First-principles data

According to r2SCAN, Ag2PdSc3 (P4/mmm) has a volume of 19.2 Å³ per atom. According to LDA, AgSi (P2_1/m) has a density of states within about 0.2 eV of the Fermi level of 0.257 states/eV per atom and a mean Fermi velocity of 8.702 10⁵ m/s. According to rVV10, Br6PdSe2 (P-1) (at a pressure of 4 GPa) has a volume of 26.0 Å³ per atom. At the MN12-L level, BaBi2O6 (P-31m) shows a calculated band gap of 1.84 eV. Experimentally, it has an optical gap of 1.93 eV (diffuse reflectance). At the r2SCAN level, Cu2SiS3 (Cmc21) (-1% uniaxial strain along [100]) shows a volume of 17.4 Å³ per atom. At the SevenNet-l3i5 (machine-learned potential) level, wurtz-kesterite Cu2S4SiZn ((100) biaxial strain, ε = +1.2%) shows an energy relative to the unstrained cell of 1.820 meV/atom and a mean in-plane stress, positive in tension of 1.315 GPa. At the MACE-MPA-0 (machine-learned potential) level, PtY3Zn2 (P4/mmm) shows a lowest optical phonon at the zone centre (negative if imaginary) of 59.97 cm⁻¹. At the PET-MAD-S 1.6 (machine-learned potential) level, AsCu3S4 (P-43m) (ε_biax = +3% in the (111) plane, all other strains zero) (remark: without LO-TO splitting) shows a top optical phonon of 297 cm⁻¹. According to PBEsol, InO3Sb (Pna2_1) has a mean electron mass of 1.52 electron masses. According to r2SCAN, MgRuPdIn (F-43m) (-2.4% biaxial strain in the (111) plane, other dimensions held) (remark: without LO-TO splitting) has a top optical phonon of 307 cm⁻¹. At the LDA level, As2CCa (R-3m) shows a volume of 28.1 Å³ per atom. At the vdW-DF-C09 level, Ge4Ir4LaSr (Cmmm) shows a volume of 18.6 Å³ per atom. At the r2SCAN level, GeMoN4Na2 (I-4) (uniaxially strained by -1.6% along [001]) shows a static permittivity of 12.6. At the PBEsol level, CuPtZn2 (Cmmm) shows a volume of 13.3 Å³ per atom. According to PBEsol, Ba4Se3Te (I4/mmm) has a hole mass (harmonic mean over directions) of 0.427 m_e, a shear modulus (Hill average) of 21.27 GPa, a Young's modulus (Hill average) of 53.70 GPa, an elastic constant C11 of 88.04 GPa and an elastic constant C12 of 11.93 GPa. At the r2SCAN level, GaO4Ta (Cmmm) (uniaxially strained by +2% along [010]) shows a calculated smallest direct gap of 2.507 eV. According to LDA, NaRhSe2 (R-3m) (at the lattice parameters of NaRhS2) (remark: doubtful) has a static permittivity of 17.0. According to PBEsol+DMFT, W4TiC5 (P-6m2) has a largest lasting moment of a d shell in the paramagnet of 0.218 μB, a largest instantaneous moment of a d shell of 1.536 μB and a mass enhancement of the quasiparticles of 1.114. At the r2SCAN level, Li2BaO2 (P-3m1) shows a calculated smallest direct gap of 3.744 eV. According to r2SCAN, corundum O3V2 (R-3c) ((11-20) biaxial strain, ε = +2%) (remark: doubtful) has an energy relative to the unstrained cell of 5.794 meV/atom and a mean in-plane stress, positive in tension of 5.556 GPa. At the r2SCAN level, BaISe6Tl (P-6m2) shows an energy of formation of -0.55 eV per atom. At the LDA level, MgCdZn2Se4 (Amm2) shows an energy of formation of -0.72 eV per atom. According to vdW-DF-cx, Br4Cs2I2MnSr (I4/mmm) has an energy of formation of -1.99 eV per atom. According to rev-vdW-DF2, Al2HfN2 (C2/m) has a density of states within about 0.4 eV of the Fermi level of 0.290 states/eV per atom.